{"formula": "rhombohedral ScLuB2O6", "sg": "#148", "case": "ε_[0001] = +1%, uniaxial", "xc": "HSE06", "remark": "without LO-TO splitting", "highest zone-center phonon [cm⁻¹]": 1266}
{"formula": "trigonal Pb2SrS3", "sg": "#164", "xc": "SCAN+rVV10", "formation energy [eV per atom]": -1.24}
{"formula": "orthorhombic Al3NPAs", "sg": "#44", "xc": "LDA", "electron effective mass [electron masses]": 0.16}
{"formula": "monoclinic SnLi2GeSeS3", "sg": "#8", "xc": "mBJ", "calculated band gap [eV]": 2.29}
{"formula": "Mg2Zn3S4Te", "sg": "R3m", "xc": "r²SCAN", "lowest optical phonon at the zone centre (negative if imaginary) [cm⁻¹]": 30.37}
{"formula": "tetragonal PbSnTe2", "sg": "#123", "xc": "WC", "energy of mixing from PbTe and SnTe in the Fm-3m structure [meV/atom]": 5.876}
{"formula": "cubic HgLi2Se", "sg": "#225", "xc": "PBEsol", "formation energy [eV per atom]": -0.73}
{"formula": "tetragonal NiCoZrSi2", "sg": "#119", "xc": "LDA", "calculated band gap [eV]": 0.00}
{"formula": "tetragonal VBa2O4", "sg": "#139", "case": "(100) biaxial strain, ε = +2%", "xc": "PBEsol", "volume [Å³ per atom]": 14.8}
{"formula": "orthorhombic NbTaAsP", "sg": "#44", "xc": "PET-OMat-S (machine-learned potential)", "volume [Å³ per atom]": 16.9}
{"formula": "monoclinic Sn3TiSe8", "sg": "#10", "case": "ε_[100] = +1.2%, uniaxial", "xc": "HSE06+D3(BJ)", "density of states within about 0.4 eV of the Fermi level [states/eV per atom]": 0.120, "energy relative to the unstrained cell [meV/atom]": 1.104, "uniaxial stress, positive in tension [GPa]": 1.195}
{"formula": "L11 CuPt", "sg": "#166", "case": "at p = 9 GPa", "xc": "r²SCAN", "lowest optical phonon at the zone centre (negative if imaginary) [cm⁻¹]": 121.7}
{"formula": "rhombohedral MoTa2N3", "sg": "#155", "case": "ε_[0001] = +2%, uniaxial", "xc": "HISS", "lowest optical phonon at the zone centre (negative if imaginary) [cm⁻¹]": 168.1}
{"formula": "MoTiSe2Te2", "sg": "P2/m", "xc": "r²SCAN+rVV10", "density of states within about 0.2 eV of the Fermi level [states/eV per atom]": 0.652, "shear modulus (Hill average) [GPa]": 21.75, "Young's modulus (Hill average) [GPa]": 54.60, "Poisson's ratio (Hill average)": 0.255}
{"formula": "orthorhombic V3HfN2", "sg": "#38", "case": "cell parameters taken from HfZr3N2", "xc": "LDA", "density of states within about 0.2 eV of the Fermi level [states/eV per atom]": 1.158, "spin polarisation near the Fermi level [%]": 4.65, "largest spin moment on one atom [μB]": 0.825}
{"formula": "tetragonal Si3C", "sg": "#115", "case": "(001) biaxial strain, ε = +0.8%", "xc": "PBEsol", "density of states within about 0.2 eV of the Fermi level [states/eV per atom]": 0.139, "Drude plasma energy (in the basal plane) [eV]": 2.007, "resistivity times mean free path, ρλ (in the basal plane) [10⁻¹⁶ Ω m²]": 57.90, "energy relative to the unstrained cell [meV/atom]": 1.076, "mean in-plane stress, positive in tension [GPa]": 1.657}